DFT results

When In2Al3As5 (I-4m2, No. 119) is calculated with r2SCANh, the ΔHf is -0.55 eV/atom.